First-principles data

r²SCAN+U run on Na2Ni2S3O12 (space group C2/c, monoclinic) finished: mass per unit volume = 3.20 g/cm^3, signed distance to the hull of all other phases (positive above) = 20 meV/atom
r²SCAN+U run on V2SiO6 (space group C2) finished: mass per unit volume = 3.38 g/cm^3, signed distance to the hull of all other phases (positive above) = 65 meV/atom
r²SCANh run on Sm2CaO4 (space group Pbam, orthorhombic) finished: mass per unit volume = 6.60 g/cm^3, signed distance to the hull of all other phases (positive above) = 84 meV/atom
r2SCAN run on MoZr3N6 (space group P2_1, monoclinic) finished: mass per unit volume = 5.97 g/cm^3, signed distance to the hull of all other phases (positive above) = 70 meV/atom, E_coh = 6.47 eV per atom
r2SCAN run on MgSiO3 (space group Fddd, orthorhombic) finished: mass per unit volume = 3.56 g/cm^3, signed distance to the hull of all other phases (positive above) = 197 meV/atom, E_coh = 5.85 eV per atom [measured: MgSiO3 (enstatite, Pbca): density 3.21 g/cm³ (specific gravity)]
r2SCAN run on Ga6Se (space group Pmna) finished: mass per unit volume = 4.80 g/cm^3, signed distance to the hull of all other phases (positive above) = 53 meV/atom, E_coh = 2.94 eV per atom
r2SCAN run on LaAgRuO4 (space group Pmc21), no spin finished: mass per unit volume = 7.17 g/cm^3, E_coh = 5.34 eV per atom, density of states at the Fermi level = 0.526 per eV per atom
r2SCAN run on Sn2GaFe3 (space group P6/mmm, hexagonal) finished: mass per unit volume = 7.66 g/cm^3, signed distance to the hull of all other phases (positive above) = 86 meV/atom, E_coh = 3.89 eV per atom, density of states at the Fermi level = 0.31 per eV per atom
r2SCAN run on RhCoGe (space group Cmcm, orthorhombic) finished: mass per unit volume = 9.92 g/cm^3, E_coh = 4.94 eV per atom, density of states at the Fermi level = 0.565 per eV per atom
r2SCAN run on Ti4FeNi3Pb3Bi (space group R3m) finished: mass per unit volume = 9.47 g/cm^3, signed distance to the hull of all other phases (positive above) = 57 meV/atom, E_coh = 4.23 eV per atom, density of states at the Fermi level = 0.16 per eV per atom
r²SCAN+U run on RuTiO4 (space group P-42_1m, tetragonal) finished: mass per unit volume = 5.59 g/cm^3, signed distance to the hull of all other phases (positive above) = 41 meV/atom
r²SCAN+rVV10 run on Zn2AlO6As (space group Cm, monoclinic) finished: mass per unit volume = 5.33 g/cm^3, signed distance to the hull of all other phases (positive above) = 51 meV/atom, E_coh = 4.73 eV per atom
r2SCAN run on AgSbS2 (space group R-3m) finished: mass per unit volume = 5.73 g/cm^3, signed distance to the hull of all other phases (positive above) = 70 meV/atom, E_coh = 3.02 eV per atom [measured: AgSbS2 (miargyrite, C2/c): density 5.36 g/cm³]
r2SCAN run on full-Heusler Fe2TaAl (space group Fm-3m) finished: mass per unit volume = 10.52 g/cm^3, signed distance to the hull of all other phases (positive above) = -36 meV/atom, E_coh = 5.51 eV per atom
r2SCAN run on Sr2LaScO5 (space group P-421m) finished: mass per unit volume = 5.27 g/cm^3, signed distance to the hull of all other phases (positive above) = 48 meV/atom, E_coh = 6.26 eV per atom
r2SCAN run on PuCmFe4 (space group R-3m) finished: mass per unit volume = 12.01 g/cm^3, signed distance to the hull of all other phases (positive above) = 23 meV/atom, E_coh = 4.26 eV per atom, density of states at the Fermi level = 0.94 per eV per atom
r2SCAN run on In3O4 (space group C2/c, monoclinic) finished: mass per unit volume = 7.14 g/cm^3, signed distance to the hull of all other phases (positive above) = 51 meV/atom, E_coh = 4.36 eV per atom, density of states at the Fermi level = 0.05 per eV per atom
r2SCAN run on Fe4CoRh3 (space group Im-3m) finished: mass per unit volume = 9.43 g/cm^3, signed distance to the hull of all other phases (positive above) = 25 meV/atom, E_coh = 5.17 eV per atom, density of states at the Fermi level = 0.80 per eV per atom
r²SCAN+U+rVV10 run on CrRuF8 (space group P-1) finished: mass per unit volume = 4.22 g/cm^3, signed distance to the hull of all other phases (positive above) = 107 meV/atom, density of states at the Fermi level = 0.45 per eV per atom
r2SCAN run on InCu5O4 (space group I222, orthorhombic) finished: mass per unit volume = 6.03 g/cm^3, signed distance to the hull of all other phases (positive above) = 122 meV/atom, E_coh = 4.05 eV per atom, density of states at the Fermi level = 0.07 per eV per atom
r²SCAN+rVV10 run on OsCr3O6F2 (space group P2, monoclinic) finished: mass per unit volume = 6.58 g/cm^3, E_coh = 5.43 eV per atom
r2SCAN run on SnAuTcTh2Te (space group R3m, rhombohedral) finished: mass per unit volume = 10.51 g/cm^3, signed distance to the hull of all other phases (positive above) = 198 meV/atom, E_coh = 5.13 eV per atom
r2SCAN run on CoNbY (space group P4/nmm, tetragonal) finished: mass per unit volume = 6.70 g/cm^3, signed distance to the hull of all other phases (positive above) = 13 meV/atom, E_coh = 5.17 eV per atom, density of states at the Fermi level = 0.70 per eV per atom
r2SCAN run on BiAgCs2 (space group Cmcm, orthorhombic) finished: mass per unit volume = 5.44 g/cm^3, E_coh = 2.06 eV per atom
r2SCAN run on HfRhAg3O5 (space group Cmc2_1, orthorhombic) finished: mass per unit volume = 8.20 g/cm^3, signed distance to the hull of all other phases (positive above) = 68 meV/atom, E_coh = 4.87 eV per atom
r2SCAN run on wurtsalt ZrZnN2 finished: mass per unit volume = 6.24 g/cm^3, signed distance to the hull of all other phases (positive above) = -57 meV/atom, E_coh = 5.31 eV per atom
r²SCAN+U+rVV10 run on VSn2O6 (space group P2_1/c, monoclinic) finished: mass per unit volume = 6.32 g/cm^3, signed distance to the hull of all other phases (positive above) = 24 meV/atom
r²SCAN+U+rVV10 run on V3LiOF11 (space group P2_1, monoclinic) finished: mass per unit volume = 3.39 g/cm^3, signed distance to the hull of all other phases (positive above) = 32 meV/atom
r²SCAN+rVV10 run on CoY2S5 (space group Pnnm, orthorhombic) finished: mass per unit volume = 4.44 g/cm^3, E_coh = 5.23 eV per atom, density of states at the Fermi level = 0.067 per eV per atom
r2SCAN run on Sc2Zn3N4 (space group P-3m1, trigonal) finished: mass per unit volume = 5.52 g/cm^3, signed distance to the hull of all other phases (positive above) = 17 meV/atom, E_coh = 4.48 eV per atom
r²SCAN+U run on NbV2O6 (space group Cc) finished: mass per unit volume = 4.52 g/cm^3, signed distance to the hull of all other phases (positive above) = 32 meV/atom
r²SCAN+U run on TiAu2Cu2O4 (space group P2/m, monoclinic) finished: mass per unit volume = 9.32 g/cm^3, signed distance to the hull of all other phases (positive above) = 149 meV/atom, density of states at the Fermi level = 0.27 per eV per atom